Simulation summary

tetragonal neodymium palladium germanide NdPd2Ge2 (I4/mmm) was studied in PBEsol+SOC, where its electronic density of states near the Fermi level (within about 0.2 eV) equals 1.688 states/eV per atom, its largest local magnetic moment (spin contribution) equals 3.025 μ_B and its largest absolute orbital contribution to an atom's magnetic moment equals 2.926 μ_B.

Within vdW-DF-C09, Cu$_7$Ir (P4/mmm, no. 123) is found to have an electronic density of states near the Fermi level (within about 0.2 eV) of 0.469 states/eV per atom.

VSe (Cmcm) (-1.5% uniaxial strain along [010]) was studied in PBEsol, where its total magnetic moment per atom equals 0.00 μ_B/atom.

Within r2SCAN, layered perovskite rubidium tetrafluoromanganate(II) (remark: doubtful: two programs disagree under PBEsol) is found to have a theoretical energy gap of 2.30 eV.

AlGaSrS$_4$ (P4/nbm, no. 125) was studied in PET-OMat-S (machine-learned potential), where its formation enthalpy equals -1.31 eV atom⁻¹.

Within PBEsol+U+D3(BJ), monoclinic Cu2UP2O10 (C2/m) is found to have a total magnetic moment per atom of 0.00 μ_B/atom.

Within evGW@r²SCAN, C4H9NO2Te (P-1) is found to have a theoretical minimum vertical band gap of 6.073 eV.

Within HSE06+BSE, H4MnO2F2 (C2/m) is found to have a binding energy of the first direct exciton of 1.304 eV, a reflectance (589 nm) of 4.060 % and a real part of the complex refractive index at 589 nm of 1.505.